wurtzite AlN (space group P63mc), Mo-on-Al substitution, charge +1, spin 1, about C3v symmetry, nucleus: N with 4 Al at 1.87 to 1.90 Å, 4.27 Å from the atom with the most spin, mean of 6 alike by DD-PBE0 on HSE06 geometries → isotropic hyperfine parameter A_iso of ¹⁴N 0.38 MHz, ¹⁴N anisotropic hyperfine constant b (A∥ = a + 2b) 0.10 MHz, CQ(¹⁴N) -0.07 MHz, site spin magnetisation (Voronoi-cell integration) 0.002 electrons